Simulation summary

| compound | case | theory | remark | activation energy with respect to the adsorbed reactant [eV] | apparent activation energy (TS relative to the separated reactants) [eV] | barrier for the reverse reaction [eV] | energetic span δE, max(Ej − Ei) with state j after state i [eV] |
|---|---|---|---|---|---|---|---|
| otherwise Cl-terminated Si(001)-(2×1) | reaction Si2H6(g) → SiH3* + SiH3* (dissociative adsorption) at the two atoms of one dimer (bare Si and bare Si), periodic surface cell, 2.36 nm² | HSE06-D3(BJ)//r²SCAN+rVV10 with a ωB97M-V cluster correction | r2SCAN+rVV10 missed its lab check on barriers | 0.45 | -0.31 | 2.48 | 0.45 |